Calculated properties

## carbon substituting for oxygen together with added hydrogen near the amorphous HfO2/amorphous In3GaZn2O8 interface, distance from interface 1 into the amorphous In3GaZn2O8: 2.5 Å
HISS results
remark: one site in one model; shallow levels aren't counted; the passivant doesn't stay bonded at the defect; includes a wider rearrangement of the stack; its depth differs with its charge
most stable defect charge state with the Fermi energy at the amorphous In3GaZn2O8 valence-band edge: 7 e
defect charge state with the Fermi level at the conduction band edge of amorphous In3GaZn2O8: 3 e

## interstitial O near the interface of amorphous Al2O3 on amorphous In3GaZn2O8, 2.8 Å into the amorphous In3GaZn2O8 from interface 1, bonded to 1 In + 1 O + 1 Zn at charge +2, bonded to 1 Al + 2 In + 1 Zn at charge -2
HSE06 results
remark: one site in one model; shallow levels aren't counted; its depth differs with its charge
most stable defect charge state with the Fermi energy at the amorphous In3GaZn2O8 valence-band edge: 2 e
defect charge state with the Fermi level at the conduction band edge of amorphous In3GaZn2O8: -2 e